DFT results

| formula | symmetry | case | functional | result |
|---|---|---|---|---|
| In5NiPd4 (110) | P4/mmm, tetragonal | 9.0 Å thick film | r2SCAN meta-GGA | avg. NN distance rNN 2.726 Å; extent of the slab's atomic coordinates along the surface normal 7.170 Å; smallest interatomic separation 2.569 Å |
| Al2Pt4YMg (11-20) | R-3m, rhombohedral | 6.4 Å thick film | r2SCAN meta-GGA | avg. NN distance rNN 2.582 Å; extent of the slab's atomic coordinates along the surface normal 5.119 Å; smallest interatomic separation 2.489 Å |
| AlAuNb (110) | I4mm, tetragonal | 8.4 Å thick film | r2SCAN meta-GGA | avg. NN distance rNN 2.655 Å; extent of the slab's atomic coordinates along the surface normal 6.510 Å; smallest interatomic separation 2.580 Å |
| Co2CaAs2 (100) | P4/nmm, tetragonal | 6.1 Å thick film | DFT (PBEsol) | avg. NN distance rNN 2.409 Å; extent of the slab's atomic coordinates along the surface normal 4.548 Å; smallest interatomic separation 2.227 Å |
| Ir4Ru (100) | I4/m, tetragonal | 15.1 Å thick film | r2SCAN meta-GGA | avg. NN distance rNN 2.648 Å; extent of the slab's atomic coordinates along the surface normal 14.21 Å; smallest interatomic separation 2.593 Å |
| Ca3Pd4Sn2 | C2/m | (010) surface, 4.5 Å film | r2SCAN meta-GGA | avg. NN distance rNN 2.720 Å; extent of the slab's atomic coordinates along the surface normal 2.825 Å; smallest interatomic separation 2.623 Å |
| Al3Cu4W | - | film, in (110) orientation,, ca. 8 Å thick, outermost aluminum exchanged for tantalum | DFT (PBEsol) | avg. NN distance rNN 2.498 Å; thickness t measured between outermost atomic centres 6.446 Å; separation between a replacement atom and the closest atom in the rest of the thin film 2.556 Å |
| Fe4Co3PtNi2 | P4mm | (110) surface, 8.0 Å film | DFT (PBEsol) | avg. NN distance rNN 2.378 Å; extent of the slab's atomic coordinates along the surface normal 6.237 Å; smallest interatomic separation 2.311 Å |
| SnPt2Y | - | film, in (10-10) orientation,, ca. 12 Å thick, outermost platinum exchanged for palladium | DFT (PBEsol) | avg. NN distance rNN 2.715 Å; thickness t measured between outermost atomic centres 10.09 Å; separation between a replacement atom and the closest atom in the rest of the thin film 2.614 Å |
| SrO3 (100) | Aea2, orthorhombic | 14.7 Å thick film | HSE06 hybrid DFT | avg. NN distance rNN 1.695 Å; extent of the slab's atomic coordinates along the surface normal 13.42 Å; smallest interatomic separation 1.419 Å |
| tetrataenite (FeNi) | - | (110) facet, 5.2 Å thick film | DFT (PBEsol) | avg. NN distance rNN 2.446 Å; extent of the slab's atomic coordinates along the surface normal 3.482 Å; smallest interatomic separation 2.431 Å |
| Sc2As (001) | P4/nmm, tetragonal | 22.3 Å thick film | r2SCAN meta-GGA | avg. NN distance rNN 2.796 Å; extent of the slab's atomic coordinates along the surface normal 19.95 Å; smallest interatomic separation 2.751 Å |